r2SCAN+rVV10 shifted to the HSE06 gap gives monoclinic SrAl2Cl8 (space group P2/c) an index of refraction at 589 nm along a principal axis tilted 6° from a of 1.67, a refractive index at 589 nm for light polarized nearly perpendicular to the ab plane of 1.68 and a RI at 589 nm (along b) of 1.69.
r2SCAN shifted to the HSE06 gap gives monoclinic BaSF (space group C2/m) a RI at 589 nm (along b) of 1.87, an index of refraction at 589 nm for light polarized 23° from the c-axis of 1.91 and an index of refraction at 589 nm along a principal axis tilted 37° from a of 2.07.
r2SCAN+rVV10 shifted to the HSE06 gap predicts that tetragonal BaHgBr4 (space group I41/a) has a refractive index perpendicular to the c axis at 589 nm of 2.05 and a c-axis refractive index at 589 nm of 2.00.
r2SCAN shifted to the HSE06 gap predicts that monoclinic AgCrTiS4 (space group P2) has a RI at 589 nm (almost normal to the bc plane) of 3.49, an index of refraction at 589 nm for light polarized 10° from the c-axis of 3.89 and a RI at 589 nm (along b) of 4.37.
r2SCAN shifted to the HSE06 gap predicts that hexagonal YInO3 (space group P63/mmc) has a refractive index perpendicular to the c axis at 589 nm of 1.98 and a c-axis refractive index at 589 nm of 1.96.
r2SCAN+rVV10 shifted to the HSE06 gap predicts that monoclinic KAgLa2Br8 (space group P2/m) has an index of refraction at 589 nm along a principal axis tilted 39° from a of 1.84, a RI at 589 nm (along b) of 1.90 and an index of refraction at 589 nm for light polarized 42° from the c-axis of 1.95.
r2SCAN+rVV10 shifted to the HSE06 gap predicts that monoclinic Rb5SrNbP4 (space group Cc) has a RI at 589 nm (along b) of 2.88, an index of refraction at 589 nm along a principal axis tilted 45° from a of 2.95 and an index of refraction at 589 nm for light polarized 41° from the c-axis of 3.01.
r2SCAN+U shifted to the HSE06 gap predicts that GaCrTaO6 (space group P42nm) has a refractive index perpendicular to the c axis at 589 nm of 2.72 and a c-axis refractive index at 589 nm of 2.78.
r2SCAN+rVV10 shifted to the HSE06 gap predicts that monoclinic CuSH (space group P21) has a RI at 589 nm (along b) of 2.33, a refractive index at 589 nm for light polarized nearly perpendicular to the ab plane of 2.38 and an index of refraction at 589 nm along a principal axis tilted 6° from a of 2.65.
r2SCAN+U shifted to the HSE06 gap predicts that tephroite (Mn2SiO4) has a refractive index n along [100] at λ = 589 nm of 1.79, a RI at 589 nm (along b) of 1.81 and a c-axis refractive index at 589 nm of 1.81. Experimentally, it has a refractive index of 1.807 (tephroite, natural mineral).
r2SCAN shifted to the HSE06 gap + SOC predicts that RbH2ICl8 (space group P-1) has an index of refraction at 589 nm along a principal axis tilted 29° from a of 2.18, an index of refraction at 589 nm for light polarized 26° from the c-axis of 2.19 and a refractive index at 589 nm for light polarized at 51° to b of 2.24.
r2SCAN+rVV10 shifted to the HSE06 gap gives monoclinic C10H4O9Sr2 (space group C2/c) a refractive index at 589 nm for light polarized nearly perpendicular to the ab plane of 1.64, an index of refraction at 589 nm along a principal axis tilted 6° from a of 1.92 and a RI at 589 nm (along b) of 1.94.
r2SCAN+rVV10 shifted to the HSE06 gap predicts that orthorhombic HgH4TeO6 (space group Pna21) has a refractive index n along [100] at λ = 589 nm of 1.80, a RI at 589 nm (along b) of 1.89 and a c-axis refractive index at 589 nm of 1.79.
r2SCAN shifted to the HSE06 gap + SOC predicts that rhombohedral RaSrTe2 (space group R-3m) has a refractive index perpendicular to the c axis at 589 nm of 2.49 and a c-axis refractive index at 589 nm of 2.51.
r2SCAN+rVV10 shifted to the HSE06 gap gives monoclinic K2Y2TeS6 (space group C2/m) a refractive index at 589 nm normal to the ab plane of 2.50, a refractive index n along [100] at λ = 589 nm of 2.85 and a RI at 589 nm (along b) of 2.87.
r2SCAN shifted to the HSE06 gap gives monoclinic Rb3Ba2PuO6 (space group C2/m) a refractive index at 589 nm normal to the ab plane of 1.83, an index of refraction at 589 nm along a principal axis tilted 4° from a of 1.88 and a refractive index at 589 nm for light polarized at 3° to b of 1.88.
r2SCAN+rVV10 shifted to the HSE06 gap gives orthorhombic Tl5SbS4Cl2 (space group Amm2) a refractive index n along [100] at λ = 589 nm of 3.35, a RI at 589 nm (along b) of 2.75 and a c-axis refractive index at 589 nm of 2.59.
r2SCAN shifted to the HSE06 gap predicts that Er2SiO4Se (space group Pbcm) has a refractive index n along [100] at λ = 589 nm of 2.25, a RI at 589 nm (along b) of 2.25 and a c-axis refractive index at 589 nm of 2.21.
r2SCAN shifted to the HSE06 gap gives tetragonal Ca2NpF8 (space group I4/mmm) a refractive index perpendicular to the c axis at 589 nm of 1.50 and a c-axis refractive index at 589 nm of 1.51.
r2SCAN shifted to the HSE06 gap predicts that monoclinic PuTaO4 (space group P2/c) has an index of refraction at 589 nm for light polarized 14° from the c-axis of 2.09, a RI at 589 nm (along b) of 2.16 and an index of refraction at 589 nm along a principal axis tilted 21° from a of 2.27.
r2SCAN shifted to the HSE06 gap predicts that tetragonal BaAc2ZnO5 (space group I4/mcm) has a refractive index perpendicular to the c axis at 589 nm of 2.05 and a c-axis refractive index at 589 nm of 2.04.
r2SCAN shifted to the HSE06 gap gives orthorhombic BaCa3Ge2 (space group Pmc21) a refractive index n along [100] at λ = 589 nm of 3.94, a RI at 589 nm (along b) of 4.27 and a c-axis refractive index at 589 nm of 4.79.
r2SCAN shifted to the HSE06 gap gives triclinic Na2Ba2UO2S4 (space group P-1) an index of refraction at 589 nm along a principal axis tilted 21° from a of 2.10, an index of refraction at 589 nm for light polarized 42° from the c-axis of 2.31 and a refractive index at 589 nm for light polarized at 53° to b of 2.41.
r2SCAN shifted to the HSE06 gap gives triclinic La2Si2O7 (space group P1) a refractive index at 589 nm for light polarized at 19° to b of 1.81, an index of refraction at 589 nm for light polarized 33° from the c-axis of 1.81 and an index of refraction at 589 nm along a principal axis tilted 28° from a of 1.84.